Computed values

reaction 1/2 [ScBr3]2(g) + 7/2 Si2Cl6(g) → ScSi(s) + 3 SiBrCl3(g) + 3 SiCl4(g); ωB97M-V with measured sublimation enthalpies and rev-vdW-DF2's formation energy of the solid (remark: this method missed its lab check); enthalpy change of the reaction at 298 K: 0.52 eV
Ge-doped BAs (F-43m, 6.25% of B sites substituted, 2.3×10²¹ cm⁻³), periodic neutral impurities, r2SCAN lattice of the undoped host, spin-orbit coupling neglected; r2SCAN meta-GGA (remark: the same calculation in HSE06 missed its lab check; the Fermi level is uncertain); Fermi level relative to the valence band maximum: 1.657 eV
Li adatom on free-standing 1H-phase MoS2 monolayer under 6% biaxial tension with a top-face and a bottom-face S vacancy placed as close as possible; HSE06+rVV10 on r2SCAN+rVV10 geometries (remark: the same calculation in r2SCAN+rVV10 missed its lab check); binding energy at the most stable site, relative to the free atom (positive = bound): 3.44 eV; transition-state energy relative to the isolated atom, for passage through the sheet: -3.44 eV; relative energy of the deepest site (zero: adatom on pristine sheet): -0.45 eV; ΔE_TS for passing through the sheet (ref. adatom on pristine sheet): -0.45 eV
(111) facet of BaF2, top Ba atom (originally bonded to 7 F) carrying 1 C2H5 (the surface has 1 F fewer), surface area of 1.48 nm² per cell; r2SCAN+rVV10; Ba Bader charge: 1.69 e; combined Bader charge of the ligands: -0.77 e; displacement of the Ba atom away from the surface: 0.00 Å; shortest Ba–surface bond length: 2.63 Å; N_b(Ba–surface), remaining: 6